Calculated properties

Crystal	Space group	System	Theory	E_vac − E_CBM [eV]
rubidium yttrium scandium sulfide Rb₂YScS₄	P-3m1	(11-20) surface plane, 5.9 Å thick film	HISS	1.79
Mg₆Si₂N	Fm-3m	(111) surface plane, 9.8 Å thick film	BEEF-vdW	3.84
SnGe₂Se₂Te	Cmc2₁	(100) surface plane, 8.7 Å thick film	r²SCAN	3.86
lead cadmium selenide PbCdSe₂	P6₃mc	(10-10) surface plane, 7.3 Å thick film	HSE06@PBE	3.65
barium aluminum telluride BaAl₂Te₄	P4/nbm	(100) surface plane, 4.2 Å thick film	r2SCAN+D3(BJ)	3.01
BaN₃Cl	P2₁/m	(010) surface plane, 6.7 Å thick film	r²SCAN	1.10
MgAg2SiS4	I-42m	(100) surface, 8.2 Å film	LDA	5.01
lanthanum gold oxide LaAuO₃	P2₁/m	(100) surface plane, 3.8 Å thick film	r²SCAN	2.26